First-principles data

(10-11)-oriented Cr6 Ge6 Sc1 surface [P6/mmm], 11.5 Å thick layer; HISS (remark: doubtful: it includes the strain energy of another functional's geometry); surface energy: 2.1 J/m²